Within HSE06 with spin–orbit coupling, holes in monoclinic Ba$_8$PtSi$_2$O$_{14}$ (space group C2/m, #12) (remark: The holes are so heavy that they may hop rather than move in bands, which the calculation assumes) is found to have a Seebeck coefficient α for a doping density of 1e+21/cm³ at 900 K of 148 uV/K.
In5Ga (space group Cmmm) was studied in r2SCAN, where its energy above the ground-state hull equals 56 meV atom⁻¹.
Cl at the O position in monoclinic silver zinc phosphate (space group P2$_1$/c, #14) (site 4e at 0.07 0.12 0.19, in the growth that favours it most) was studied in r2SCAN with HSE06 band edges, where its defect formation energy ΔH$_D$,q (q = +1, E$_F$ = E$_V$) equals 0.64 eV.
RbAu(SeO4)2 (space group C2/m) (at 300 K) was studied in r2SCAN, where its lattice thermal conductivity along the b axis within a single 100 nm grain equals 2.7 W/(m K).
Within HSE06, RbTi2Cl8 (space group P-1) is found to have a computed E$_{gap}$ of 0.16 eV.
Within r2SCAN with spin–orbit coupling, tetragonal SrMnIrAs$_2$ (space group I$\bar{4}$m2, #119) is found to have a μ$_{orb}$ of Mn (spins ∥ b) of 0.038 μB, a μ$_{orb}$ of As (spins ∥ b) of 0.009 μB, a μ$_{orb}$ of Mn (spins ∥ [1 0 −0.02]) of 0.047 μB and a μ$_{orb}$ of As (spins ∥ [1 0 −0.02]) of 0.007 μB.
tetragonal SrPt$_2$B$_2$C (space group I4/mmm, #139) was studied in r2SCAN, where its principal EFG component V$_{zz}$ at the Pt site equals 31.6 ×10²¹ V/m² and its asymmetry parameter η of the Pt EFG tensor equals 0.00.
Within r2SCAN, the 197Au Mössbauer resonance in tetragonal Mg$_3$PdAu$_2$ (space group P4/mmm, #123) is found to have a quadrupole splitting (QS) at the Au site of -0.07 mm/s, a principal EFG component V$_{zz}$ at the Au site of -0.69 ×10²¹ V/m² and an asymmetry parameter η of the Au EFG tensor of 0.00.
Within HSE06 with spin–orbit coupling, holes in rhombohedral Ba$_2$Zr$_7$O$_{16}$ (space group R$\bar{3}$, #148) is found to have a (PF/τ)_max (300 K) of 7.0 ×10¹⁰ W/(m K² s), a (PF/τ)_max (600 K) of 19 ×10¹⁰ W/(m K² s) and a (PF/τ)_max (900 K) of 23 ×10¹⁰ W/(m K² s).
Within r2SCAN, tetragonal TaPd$_6$Pt (space group I4/mmm, #139) is found to have a principal EFG component V$_{zz}$ at the Ta site of -0.83 ×10²¹ V/m², a magnitude of the Ta quadrupole coupling constant of 63.4 MHz, a highest NQR transition frequency for Ta of 13.6 MHz, a principal EFG component V$_{zz}$ at the Pt site of -15.0 ×10²¹ V/m² and an asymmetry parameter η of the Pt EFG tensor of 0.00.
tetragonal YPtSi$_3$ (space group I4mm, #107) was studied in r2SCAN, where its principal EFG component V$_{zz}$ at the Pt site equals -4.76 ×10²¹ V/m² and its asymmetry parameter η of the Pt EFG tensor equals 0.00.
Within r2SCAN, BaGeIrO6 (space group P312) is found to have a magnetization M of 0.00 μB per atom.
Within r2SCAN with spin–orbit coupling, tetragonal MgP$_2$ (space group P4$_3$2$_1$2, #96) is found to have a relaxation-time-normalized electrical conductivity of the undoped crystal parallel to the a axis at 900 K of 0.00044 ×10¹⁸ per Ω m s.
Within r2SCAN with spin–orbit coupling, negative charge carriers (e⁻) in cubic lanthanum oxide is found to have a Seebeck coefficient α for a doping density of 1e+21/cm³ at 600 K of -33 uV/K.
Within r2SCAN, monoclinic Sc$_8$OsAg$_2$ (space group C2/m, #12) is found to have a principal EFG component V$_{zz}$ at the Os site of -18.7 ×10²¹ V/m², an asymmetry parameter η of the Os EFG tensor of 0.57, a magnitude of the Os quadrupole coupling constant of 389 MHz and a highest NQR transition frequency for Os of 205 MHz.
Within r2SCAN, orthorhombic ScTi (space group Amm2, #38) is found to have a Curie–Weiss temperature of -91 K.
Within r2SCAN, monoclinic YScO$_2$(O$_2$) (space group Cm, #8) is found to have an e⁻ polaron eff. mass of 6.1 mₑ.
W on the In site in monoclinic silver indium tungstate (space group P2/c, #13) (in the growth that favours it most) was studied in r2SCAN with HSE06 band edges (remark: further charges may be stable), where its defect formation energy with E$_F$ halfway between the VBM and CBM equals 2.84 eV.
Within r2SCAN, tetragonal ScAuIn$_2$ (space group P4/mmm, #123) is found to have a principal EFG component V$_{zz}$ at the Au site of 5.88 ×10²¹ V/m² and an asymmetry parameter η of the Au EFG tensor of 0.00.
A native Ta interstitial in M-yttrium tantalate was studied in r2SCAN with HSE06 band edges (remark: further charges may be stable), where its (+1/+3) level relative to the valence band maximum equals 3.67 eV and its (+1/+3) level's depth below the conduction band minimum equals 2.04 eV.
tetragonal Mn$_3$As (space group I4/mmm, #139) was studied in r2SCAN, where its g(E$_F$) equals 0.53 per eV per atom.
tetragonal NbRu$_2$Au (space group P4/mmm, #123) was studied in r2SCAN, where its asymmetry parameter η of the Ru EFG tensor equals 0.39.
Within r2SCAN, CuIn2AsS2 (space group I-4m2) is found to have a lattice vibrational free energy at 200 K of 4 meV atom⁻¹.
Within r2SCAN, cubic Pt$_3$Cd (space group Pm$\bar{3}$m, #221) is found to have a principal EFG component V$_{zz}$ at the Pt site of -7.53 ×10²¹ V/m² and an asymmetry parameter η of the Pt EFG tensor of 0.00.
hexagonal Y$_3$CuGeS$_7$ (space group P6$_3$, #173) was studied in r2SCAN with spin–orbit coupling, where its S$_{undoped}$(900 K) equals -696 uV/K.
F on O's site in SrWON2 (space group P1) (site 1a at 0.49 0.0 0.04) was studied in r2SCAN with HSE06 band edges (remark: further charges may be stable), where its (-1/+1) level's depth below the conduction band minimum equals 0.02 eV.
trigonal Mg$_6$Ir$_2$Au (space group P$\bar{3}$m1, #164) was studied in r2SCAN, where its principal EFG component V$_{zz}$ at the Ir site equals -2.54 ×10²¹ V/m², its asymmetry parameter η of the Ir EFG tensor equals 0.00, its magnitude of the Ir quadrupole coupling constant equals 50.1 MHz, its highest NQR transition frequency for Ir equals 25.1 MHz, its principal EFG component V$_{zz}$ at the Au site equals 2.56 ×10²¹ V/m² and its asymmetry parameter η of the Au EFG tensor equals 0.00.
Within r2SCAN+rVV10, Cs2AuVS4 (space group Fddd) is found to have a magnitude of the Au quadrupole coupling constant of 182 MHz and a highest NQR transition frequency for Au of 91.2 MHz.
Within HSE06 with spin–orbit coupling, cubic SrPd$_3$O$_4$ (space group Pm$\bar{3}$n, #223) is found to have an intrinsic carrier density at 300 K of 1.6e+17 cm⁻³, an intrinsic carrier density at 600 K of 5.7e+18 cm⁻³ and an intrinsic carrier density at 900 K of 2.5e+19 cm⁻³.
PuSnBr5 (space group P-1, No. 2) was studied in r2SCAN+rVV10, where its E$_{coh}$ equals 3.50 eV per atom and its crystallographic density D$_x$ equals 5.54 g/cm³.
triclinic C$_{12}$H$_{16}$AuNS (space group P$\bar{1}$, #2) was studied in r2SCAN+rVV10, where its asymmetry parameter η of the N EFG tensor equals 0.10, its highest NQR transition frequency for N equals 0.282 MHz, its principal EFG component V$_{zz}$ at the Au site equals -76.9 ×10²¹ V/m² and its asymmetry parameter η of the Au EFG tensor equals 0.19.
Within r2SCAN, monoclinic Cr$_2$Rh$_6$Pd (space group C2/m, #12) is found to have a T$_C$ of 432 K, a mean-field transition temperature T$_{MF}$ of 492 K, a Curie–Weiss temperature of 492 K and a total magnon bandwidth W$_{mag}$ of 149 meV.